LiLa2AgO2S2 [P-4m2]; SevenNet-l3i5 (machine-learned potential) (remark: without LO-TO splitting); maximum zone-center phonon frequency (no LO-TO splitting) 465 cm⁻¹
BaYSe2F [P4/mmm]; PET-MAD-S 1.6+D3(BJ) (machine-learned potential) (remark: without LO-TO splitting); maximum zone-center phonon frequency (no LO-TO splitting) 433 cm⁻¹
CdAuSrGe2 [I-4m2, #119]; MACE-MPA-0 (machine-learned potential) (remark: without LO-TO splitting); maximum zone-center phonon frequency (no LO-TO splitting) 215 cm⁻¹
C6H3F3 [C2/c, #15], at 4.5 GPa; rVV10 (remark: without LO-TO splitting); maximum zone-center phonon frequency (no LO-TO splitting) 3218 cm⁻¹
PbCu6 [R-3m, #166]; MACE-MPA-0 (machine-learned potential) (remark: without LO-TO splitting); maximum zone-center phonon frequency (no LO-TO splitting) 202 cm⁻¹
ordered TiBr2.5Cl0.5 [Amm2, #38]; rVV10 (remark: without LO-TO splitting); maximum zone-center phonon frequency (no LO-TO splitting) 326 cm⁻¹
Os2Er [Fd-3m, #227]; PET-OMat-S (machine-learned potential) (remark: without LO-TO splitting); maximum zone-center phonon frequency (no LO-TO splitting) 219 cm⁻¹
ordered HgS0.5Te0.5 [R3m, #160]; Stillinger-Weber (force field) (remark: without LO-TO splitting); maximum zone-center phonon frequency (no LO-TO splitting) 329 cm⁻¹
MoLi2NaF6 [R-3, #148]; SevenNet-l3i5 (machine-learned potential) (remark: without LO-TO splitting); maximum zone-center phonon frequency (no LO-TO splitting) 487 cm⁻¹
Co6CrY [P4/mmm, #123]; PET-OMat-S (machine-learned potential) (remark: without LO-TO splitting); maximum zone-center phonon frequency (no LO-TO splitting) 256 cm⁻¹
Ga5NSb4 [Imm2, #44]; PET-OMat-S (machine-learned potential) (remark: without LO-TO splitting); maximum zone-center phonon frequency (no LO-TO splitting) 527 cm⁻¹
NiCoNb2Si2 [R-3m, #166]; PET-OMat-S (machine-learned potential) (remark: without LO-TO splitting); maximum zone-center phonon frequency (no LO-TO splitting) 330 cm⁻¹